First-principles data

At the GGA-PBEsol level, the (101) surface of B11 TiAg (P4/nmm) (13.5 Å film) (remark: doubtful) shows a D(E) averaged from about 0.2 eV below to about 0.2 eV above E_F of 0.784 states/eV per atom.
According to mBEEF, a Co₂Ga₂Sn(0001) slab (P3̄m1, #164) (9.7 Å film) has a D(E) averaged from about 0.2 eV below to about 0.2 eV above E_F of 0.711 states/eV per atom.
According to GGA-PBEsol, a PtCu₆(101̄1) slab (R3̄m, #166) (10.4 Å film) has a D(E) averaged from about 0.2 eV below to about 0.2 eV above E_F of 0.345 states/eV per atom.
At the r²SCAN level, a (110)-oriented slab of PdCu₄Zn₅ (about 8 Å thick, with Mg for the outermost Zn) (remark: doubtful) shows a D(E) averaged from about 0.2 eV below to about 0.2 eV above E_F of 0.366 states/eV per atom.
At the HISS level, an In₂AlSb₃(001) slab (Pmmn, #59) (10.5 Å film) shows a D(E) averaged from about 0.2 eV below to about 0.2 eV above E_F of 0.302 states/eV per atom.
At the r²SCAN level, a Hf₂Ga₅(100) slab (P4/mbm, #127) (9.3 Å film) shows a D(E) averaged from about 0.2 eV below to about 0.2 eV above E_F of 0.684 states/eV per atom.
At the GGA-PBEsol level, a (010) slab of gersdorffite-Pca21 (NiAsS) (5.6 Å film) shows a D(E) averaged from about 0.2 eV below to about 0.2 eV above E_F of 0.792 states/eV per atom.
According to rVV10, a (100)-oriented slab of RuB₂ (about 10 Å thick) has a D(E) averaged from about 0.2 eV below to about 0.2 eV above E_F of 0.284 states/eV per atom.
According to HISS, an Y₆BS₅(010) slab (C2/m, #12) (11.6 Å film) has a D(E) averaged from about 0.2 eV below to about 0.2 eV above E_F of 0.399 states/eV per atom.
According to GGA-PBEsol, MgMnSi (P4/nmm, #129) has a D(E) averaged from about 0.2 eV below to about 0.2 eV above E_F of 0.530 states/eV per atom, a DOS spin polarization near E_F of -8.61 %, an isotropic shear modulus μ (Hill approximation) of 54.02 GPa, a Young's modulus (Voigt–Reuss–Hill average) of 137.4 GPa, a single-crystal elastic constant C11 of 159.3 GPa and a single-crystal elastic constant C12 of 93.33 GPa.
According to r2SCAN+rVV10, MnFeB₂ (Amm2, #38) has a D(E) averaged from about 0.2 eV below to about 0.2 eV above E_F of 0.359 states/eV per atom, an average v_F of 4.351 10⁵ m/s, a DOS spin polarization near E_F of -18.04 % and a maximum spin magnetic moment on a single atom of 2.536 μ_B.
At the GGA-PBEsol level, LiLaSn₂ (Cmcm, #63) shows a D(E) averaged from about 0.2 eV below to about 0.2 eV above E_F of 0.301 states/eV per atom.